With LAK with a full core hole on r²SCAN geometries, we obtain for an O atom (of a hydroxyl; neighbours In at 2.18 Å (which has 5 O), In at 2.30 Å (5 O), In at 2.35 Å (6 O); H at 0.977 Å; 0.98 Å from the defect) at interstitial H (charge +1; as a hydroxyl; nearest metals In at 2.6 Å, In at 2.6 Å, In at 2.7 Å, Ga at 2.8 Å and Ga at 2.8 Å) in amorphous InGaZnO4 of low density (5.53 g/cm³) (1 eV broadening, energy scale calibrated to ZnO's measured peak) (remark: not checked against measurements; a learned potential made the glass; includes a lasting rearrangement of the glass) an O K-edge XANES peak height (absolute cross section, peak 1 of 3) of 1.42 Mb, a maximum cross-section σ_max of O K-edge absorption peak 2 of 3 of 1.22 Mb and a σ_peak (O K-edge XAS, peak 3 of 3) of 0.41 Mb.
With r²SCAN with half a core hole, we obtain for an O atom (neighbours Ga at 1.84 Å (which has 4 O), Ga at 1.85 Å (4 O), Ga at 2.01 Å (5 O)) in amorphous oxide of Ga and Zn in the atomic ratio 1:1 (no defects, quench #2, broadening = 1 eV, energy calibrated to expt. ZnO peak) (remark: not checked against measurements; a learned potential made the glass) an O K-edge XANES peak height (absolute cross section, peak 1 of 4) of 1.26 Mb, a maximum cross-section σ_max of O K-edge absorption peak 2 of 4 of 1.01 Mb, a σ_peak (O K-edge XAS, peak 3 of 4) of 0.89 Mb and an O K-edge NEXAFS peak height (absolute cross section, 4th of 4 peaks) of 0.43 Mb.
Calculations on an O atom (neighbours Zn at 1.96 Å (which has 4 O), In at 2.17 Å (6 O), In at 2.20 Å (6 O), In at 2.22 Å (6 O)) in non-crystalline In–Ga–Zn oxide with [In]:[Ga]:[Zn] = 2:1:3 (no defects, quench #1, broadening = 1 eV, energy calibrated to expt. ZnO peak) with LAK with a full core hole on r²SCAN geometries (remark: not checked against measurements; a learned potential made the glass) yield an O K-edge XANES peak height (absolute cross section, peak 1 of 3) of 1.17 Mb, a maximum cross-section σ_max of O K-edge absorption peak 2 of 3 of 0.83 Mb and a σ_peak (O K-edge XAS, peak 3 of 3) of 0.39 Mb.
Calculations on the mean spectrum of 8 random O atoms in amorphous In-Ga-Zn oxide (In:Ga:Zn = 3:2:1) (defect-free, quenched sample 4, 1 eV broadening, energy scale calibrated to ZnO's measured peak) with r²SCAN with a full core hole (remark: not checked against measurements; a learned potential made the glass) yield a cross-section at the top of the only O K-edge NEXAFS peak of 1.00 Mb.